Computed values

PtS2 (space group Pnma) | r2SCAN | dE_g/dP -19.6 meV/GPa | calculated volume deformation potential of the band gap a_V 1.64 eV | calculated a_V (lowest direct gap) -0.11 eV | K 83.8 GPa
LiCuO (space group I4/mmm) | r2SCAN | dE_g/dP -26.3 meV/GPa | calculated volume deformation potential of the band gap a_V 2.04 eV | K 77.7 GPa
ZnSnTeO6 (space group P321) | r2SCAN | dE_g/dP 32.9 meV/GPa | calculated volume deformation potential of the band gap a_V -5.16 eV | calculated a_V (lowest direct gap) -5.16 eV | K 157 GPa
monoclinic Mg1 Ni1 O7 P2 (space group P2_1/c) | r2SCAN+U | dE_g/dP 46.7 meV/GPa | calculated volume deformation potential of the band gap a_V -5.83 eV | calculated a_V (lowest direct gap) -5.72 eV | fractional change in magnetic moment per fractional change in volume 0.00 | K 125 GPa